{"compound": "BeB2C", "space_group": "C2", "method": "r²SCAN", "ΔE_f [eV per atom]": 0.11}
{"compound": "Ti5Ge", "space_group": "P63/mmc", "method": "r²SCAN", "ΔE_f [eV per atom]": -0.22}
{"compound": "Mo₂NiO₇", "space_group": "Pnna, #52", "method": "r2SCAN+U+rVV10", "ΔE_f [eV per atom]": -1.75}
{"compound": "InReO4", "space_group": "I41md", "method": "r²SCAN", "ΔE_f [eV per atom]": -1.67}
{"compound": "Te₂S₅", "space_group": "P3₁21, #152", "method": "r2SCAN+rVV10", "ΔE_f [eV per atom]": 0.04}
{"compound": "Sc₂Ge₂Te₅", "space_group": "C2/m, #12", "method": "r2SCAN+rVV10", "ΔE_f [eV per atom]": -0.78}
{"compound": "Ca2ZrS4", "space_group": "Cmmm", "method": "r2SCAN+rVV10", "ΔE_f [eV per atom]": -2.18}
{"compound": "Ti₃SiO₈", "space_group": "P2₁/c, #14", "method": "HSE06", "ΔE_f [eV per atom]": -3.04}
{"compound": "B5C2", "space_group": "Cc", "method": "r²SCAN", "ΔE_f [eV per atom]": -0.04}
{"compound": "AlBi₂O₅", "space_group": "P4/mmm, #123", "method": "r2SCAN+rVV10", "ΔE_f [eV per atom]": -1.61}
{"compound": "Al₃InO₆", "space_group": "R3, #146", "method": "r²SCAN", "ΔE_f [eV per atom]": -2.88}
{"compound": "SiCO₄", "space_group": "P2/c, #13", "method": "r2SCAN+rVV10", "ΔE_f [eV per atom]": -2.19}
{"compound": "Cr₅VTa₂Ti", "space_group": "P3̄m1, #164", "method": "r²SCAN", "ΔE_f [eV per atom]": 0.00}
{"compound": "InNiBaO₄", "space_group": "R3̄, #148", "method": "r2SCAN+U", "ΔE_f [eV per atom]": -1.92}
{"compound": "Ga₂GeSb", "space_group": "Cm, #8", "method": "r2SCAN+rVV10", "ΔE_f [eV per atom]": -0.06}
{"compound": "BiB₂Se₆", "space_group": "P1̄, #2", "method": "r2SCAN+rVV10", "ΔE_f [eV per atom]": -0.09}